| formula | space group | system | functional | result | experimental value |
|---|---|---|---|---|---|
| Ga3Al2P2Sb3 | R3m | - | PBEsol | E_form -0.22 eV per atom | - |
| LaIn2BiS4 | P2/m, no. 10 | - | PET-OMat-S (machine-learned potential) | volume per atom 28.1 Å^3/atom | - |
| MgCdZnO3 | P3m1, no. 156 | - | B1WC | theoretical bandgap energy 1.82 eV | - |
| CsAg5Bi2 | P3m1, no. 156 | - | PBEsol | density of electronic states g(E) within roughly 0.2 eV on either side of the Fermi level 0.370 states/eV per atom | - |
| Sc3LuO6 | P3m1, no. 156 | - | HSE06 | volume per atom 11.4 Å^3/atom | - |
| FeGaSi | F-43m, no. 216 | - | PBEsol | volume per atom 13.7 Å^3/atom | - |
| 6H-SiC | P63mc | +2% biaxial strain in the (11-20) plane | PBEsol | strain energy Es 13.78 meV/atom; mean biaxial stress (tension positive) 10.39 GPa | - |
| InGa4As5 | R3m, no. 160 | - | AK13 | theoretical bandgap energy 0.84 eV | Ga0.8In0.2As (alloy, F-43m): band gap = 1.13 eV (film, 300 K, direct, epitaxial single crystal on (100) GaAs, n = 1e17 to 1e18 cm-3, electroreflectance) |